DFT results

Formula & Space group & Theory & Result \\
\hline
hexagonal AuCoSe2 & P63/mmc & GGA-PBEsol & mean density of states in a window of roughly ±0.2 eV centred on EF 0.308 states/eV per atom; isotropic shear modulus μ (Hill approximation) 27.65 GPa; aggregate Young's modulus Y (VRH) 75.88 GPa; elastic modulus C11 115.1 GPa; elastic modulus C12 62.94 GPa; elastic modulus C13 79.50 GPa \\
Sr4TiSnO8 & C2/m & MACE-MPA-0 (machine-learned potential) & Debye temperature from elastic constants 459.8 K \\